First-principles data

1. Ga-Zn-O in the amorphous phase (Ga:Zn at. ratio 2:1), Ga atom (bonded to 4 O; 3.80 Å from the defect) at an O vacancy with one H 3.4 Å away (charge +1; as H on metal; the missing O was bonded to 2 Ga and 1 Zn; the metals nearest to the vacant site are Ga at 1.7 Å, Ga at 2.0 Å, Zn at 2.1 Å, Ga at 3.3 Å and Zn at 3.4 Å): LAK on r2SCAN geometries (remark: such values missed their lab check; a learned potential made the glass) ⁷¹Ga C_Q 21.8 MHz
2. GaAlSb2 [No. 115], substitutional Bi on the Ga site, chemically ordered alloy: r2SCAN+rVV10 with HSE06 band edges (remark: such peaks were too low in GaN) vertical emission energy for radiative electron capture by the +1 state 0.50 eV